According to HSE06 on r2SCAN+rVV10 geometries, a rocksalt (RS) AlN supercell with substitutional doping of 4.17 Hf per 100 cations and 4.17 C per 100 anions (stress-free, one quasi-random Al46Hf2C2N46 cell) (remark: this method missed its lab check) has a theoretical band gap (counting any defect levels) of 4.33 eV.

At the DD-r2SCAN level, a F interstitial (F_i) in monoclinic InGaZnO4 (P2/m) (with its cations ordered, net spin 3 μB at charge +2 and 2 μB at charge +1, in a metastable form at charge +1) (remark: the same atoms are lower as another defect; from an extrapolated curve; such barriers missed their lab check, and real ones can be far lower) shows a classical capture barrier from the configuration-coordinate curves (electron capture at charge +2) of 0.58 eV, a Marcus capture barrier (electron capture at charge +2) of 0.86 eV, a classical capture barrier from the configuration-coordinate curves (hole capture at charge +1) of 0.06 eV and a Marcus capture barrier (hole capture at charge +1) of 0.08 eV.

At the PBEsol on HSE06 geometries level, a complex of Hf-site Ti and a H interstitial (Ti_Hf–H_i) in m-HfO2 (charge 0, spin 1/2, about C1 symmetry, nucleus: Hf with 7 O at 2.04 to 2.24 Å, 3.51 Å from the atom with the most spin) shows a net spin on the atom (in its Voronoi cell) of 0.004 electrons.

At the transition-state theory on ωB97M-V//r2SCAN+rVV10 level, the reaction O-[C3H9Si]* + MoOF4 → O-MoOF3* + [C3H9Si]F at a full inhibitor layer of (dimethylamino)trimethylsilane (bound by SiMe3(NMe2) + H* → SiC3H9* + C2H7N; 2.8 per nm²), less one molecule per cell, on amorphous SiO2 with 4.1 OH/nm² (1.45 nm² cell, gas at 10 Pa) (remark: not checked against measurements; one patch of a glass that a learned potential made; the slab has a lower form; with estimated vibrations) shows a log10 of the net rate per site in s⁻¹, ignoring competing reactions (250 °C) of -7.3, a log10 of the net rate per site in s⁻¹, ignoring competing reactions (400 °C) of -5.6 and a log10 of the net rate per site in s⁻¹, ignoring competing reactions (550 °C) of -4.6.

According to HSE06 on r2SCAN geometries, an O atom (neighbours Ga at 1.87 Å (which has 4 O), Ga at 1.89 Å (4 O), Zn at 1.94 Å (4 O); 2.47 Å from the defect) at an O vacancy (charge +1; the missing O was bonded to 1 In, 1 Ga and 1 Zn; nearest metals Ga at 1.7 Å, Zn at 1.9 Å, In at 2.1 Å, Zn at 3.3 Å and In at 3.4 Å) in amorphous indium gallium zinc oxide with an atomic ratio of In:Ga:Zn = 2:1:2 (remark: a learned potential made the glass; this form is never the stable one in HSE06) has a net s spin on the atom (in its PAW sphere) of 0.008 electrons and a net p spin on the atom (in its PAW sphere) of 0.042 electrons.

At the HISS level, an O dangling bond (backed by one Si) with added OH near the interface of SiO2 on Si(001) (4.0 Å into the amorphous SiO2 from interface 1) (remark: one site in one model; the site was built around H, so may be tight; a lower structure may be missing; not checked against measurements) shows a binding energy (positive if bound) relative to a free OH radical (Fermi level at the VBM of Si) of 1.45 eV, a binding energy (positive if bound) relative to a free OH radical (Fermi level at mid-gap of Si) of 0.75 eV and a binding energy (positive if bound) relative to a free OH radical (Fermi level at the CBM of Si) of 0.05 eV.

According to ωB97M(2)//PBE0-D3(BJ), the gas-phase reaction Sb(NiPr2)3 → Sb(NHiPr)(NiPr2)2 + propene (remark: not checked against measurements) has a reaction enthalpy at 298 K of 47.4 kJ/mol.

According to r2SCAN+rVV10, HfCp2Me2 adsorbed on TiN(111), with a full layer of O in the places of the next N, and H on one O in three (coverage 1.08 per nm², intact) (remark: an idealized termination) has a net Bader charge on the adsorbate of 0.05 e and a work function change on adsorption of -0.01 eV.

According to PBE0-D3(BJ)/SMD//B3LYP-D4, hydrolysis of Si(OH)2F–OSiH3 (a cluster mimicking SiO2) at the Si–O bond promoted by H2SO4(aq) (3 further explicit waters, etchant at 1 mol/L, its parts already together, associative path) (remark: this method missed its lab check; the change with temperature is unreliable) has a log10 of the Eyring rate per bond in s⁻¹ (80 °C, 1 mol/L of preassociated etchant) of 1.3 and a log10 of the Eyring rate per bond in s⁻¹ (160 °C, 1 mol/L of preassociated etchant) of 1.5.

At the PBE0-D3(BJ)//ωB97X-D3(BJ) level, the gas-phase dissociation InMe2(nBu) → InMe2 + nBu (remark: not checked against measurements) shows a bond dissociation energy at 0 K of 2.42 eV.

At the rev-vdW-DF2 level, PhSH adsorbed on Ru(0001), with a full layer of H in fcc hollows (coverage 0.99 per nm², intact) (remark: not checked against measurements) shows an adsorption energy (negative if bound) of -0.65 eV.

At the HSE06 level, F on O's site next to a vacancy of O in α-Al2O3 (R-3c) (charge 0, spin 1/2, about C1 symmetry, nucleus: O with 4 Al at 1.84 to 1.98 Å, 3.79 Å from the atom with the most spin) shows a principal ¹⁷O hyperfine value (smallest in size) of -28.8 MHz, a principal ¹⁷O hyperfine value (middle in size) of -28.9 MHz, a principal ¹⁷O hyperfine value (largest in size) of -37.2 MHz and a core-polarization part of the isotropic ¹⁷O hyperfine coupling of 1.55 MHz.

According to HSE06, interstitial H near the interface of Si3N4 on the polar faces of GaN (2.5 Å into the amorphous Si3N4 from interface 2, the N face, (000-1), of GaN against Si3N4, bonded to 1 N at charge +1, bonded to 1 Si at charge -1) (remark: one site in one model; a metastable level; the H stays a proton, with its electrons on the stack's own atoms; its depth differs with its charge; this method missed its lab check) has a transition level above valence band of GaN (0/-1) of 2.50 eV, a transition level below conduction band of GaN (0/-1) of 0.71 eV, a transition level above valence band of amorphous Si3N4 (0/-1) of 2.14 eV and a transition level below conduction band of amorphous Si3N4 (0/-1) of 2.30 eV.

According to LAK on r2SCAN geometries, a Ga atom (bonded to 4 O at 1.81 to 1.88 Å) in a-GaZnO (Ga:Zn = 5:1) (defect-free, quenched sample 2) (remark: such values missed their lab check; a learned potential made the glass) has a quadrupole coupling C_Q of ⁷¹Ga of -16.6 MHz.

At the rev-vdW-DF2//r2SCAN+rVV10 level, the reaction [C5H4N]* + MoO2Cl2 → Cl* + [C5H4N]MoO2Cl* at a full inhibitor layer of pyridine (bound by pyridine → C5H4N* + ½ H2; 4.7 per nm²) on clean Cu(111) (1.48 nm² cell) (remark: not checked against measurements; from a constrained structure, not a true saddle; the adsorbed precursor is ionized, so this holds only at about one per cell) shows an activation barrier (from the adsorbed state) of 1.79 eV.

At the HSE06 on r2SCAN geometries level, an O atom (bonded to 4 Ga at 1.94 to 2.13 Å) in Ga2O3 with an amorphous structure (defect-free, quenched sample 4) (remark: such values missed their lab check; a learned potential made the glass) shows a quadrupole coupling C_Q of ¹⁷O of -3.13 MHz.